Computed values

compound & symmetry & system & functional & result & lab value \\
\hline
TaNbO5 & Pmm2 & - & PBEsol & unit cell dimension a 3.832 angstrom; b lattice parameter 12.96 angstrom; c 3.902 angstrom; mass density 6.066 g/cm3; mean NN distance 1.887 angstrom & - \\
AuCu$_{2}$Sn$_{3}$ & P$\bar{3}$m1, no. 164 & - & PBEsol & unit cell dimension a 4.187 angstrom; c 15.53 angstrom; mass density 9.582 g/cm3; mean NN distance 2.630 angstrom & - \\
AgCu2Sb & F-43m & at 2 GPa & r2SCAN & unit cell dimension a 6.387 angstrom; mass density 9.093 g/cm3; mean NN distance 2.766 angstrom; minimum first-shell coordination distance d$_{min}$ of Ag 2.766 angstrom; largest Ag–ligand distance in the first coordination shell 2.766 angstrom; relative volume change -1.899 % & - \\
NaCl-type lithium hydride & - & - & PBE & unit cell dimension a 4.002 angstrom; mass density 0.824 g/cm3; mean NN distance 2.001 angstrom; minimum first-shell coordination distance d$_{min}$ of H 2.001 angstrom; largest H–ligand distance in the first coordination shell 2.001 angstrom & a = 4.08 Å (NaCl type, 298 K), density 0.8 g/cm³ (rock-salt) \\
perovskite potassium tantalate & - & - & PBEsol & unit cell dimension a 3.985 angstrom; mass density 7.032 g/cm3; mean NN distance 2.158 angstrom; minimum first-shell coordination distance d$_{min}$ of K 2.818 angstrom; largest K–ligand distance in the first coordination shell 2.818 angstrom & a = 3.98 Å (cubic), density 7.022 g/cm³ (cubic perovskite, calculated from crystal structure) \\
MgZnAsF & P3m1, no. 156 & - & PBEsol & unit cell dimension a 4.565 angstrom; c 4.501 angstrom; mass density 3.753 g/cm3; mean NN distance 2.149 angstrom; minimum first-shell coordination distance d$_{min}$ of F 2.050 angstrom; largest F–ligand distance in the first coordination shell 2.050 angstrom & - \\
γ-germanium telluride & Pnma, no. 62 & - & rev-vdW-DF2 & unit cell dimension a 12.01 angstrom; b lattice parameter 4.226 angstrom; c 4.271 angstrom; mass density 6.137 g/cm3; mean NN distance 2.898 angstrom; minimum first-shell coordination distance d$_{min}$ of Ge 2.898 angstrom & GeTe (R3m): density 6.14 g/cm³ \\
Fe$_{4}$MnSi$_{3}$ & Amm2, no. 38 & - & PBE & unit cell dimension a 4.681 angstrom; b lattice parameter 11.62 angstrom; c 6.790 angstrom & - \\
CuGeO$_{2}$ & P4/nmm, no. 129 & - & rev-vdW-DF2 & unit cell dimension a 3.743 angstrom; c 7.645 angstrom; mass density 5.213 g/cm3; mean NN distance 1.968 angstrom & - \\
Ti$_{4}$InAlC$_{2}$ & P$\bar{6}$m2, no. 187 & under biaxial strain of -1.5% in the (0001) plane & PBEsol & unit cell dimension a 3.029 angstrom; c 13.93 angstrom; mass density 5.362 g/cm3; mean NN distance 2.293 angstrom; minimum first-shell coordination distance d$_{min}$ of C 2.076 angstrom; largest C–ligand distance in the first coordination shell 2.091 angstrom & - \\
TiTaC$_{2}$ & R$\bar{3}$m, no. 166 & under biaxial strain of +1.5% in the (0001) plane & PBEsol & unit cell dimension a 3.144 angstrom; c 14.97 angstrom; mass density 9.828 g/cm3; mean NN distance 2.197 angstrom; minimum first-shell coordination distance d$_{min}$ of Ti 2.192 angstrom; largest Ti–ligand distance in the first coordination shell 2.192 angstrom & - \\
Fe$_{5}$Co$_{3}$PtNi & Amm2, no. 38 & under biaxial strain of -1% in the (001) plane & PBEsol & unit cell dimension a 3.516 angstrom; b lattice parameter 3.588 angstrom; c 17.86 angstrom; mass density 10.46 g/cm3; mean NN distance 2.468 angstrom; minimum first-shell coordination distance d$_{min}$ of Fe 2.446 angstrom & - \\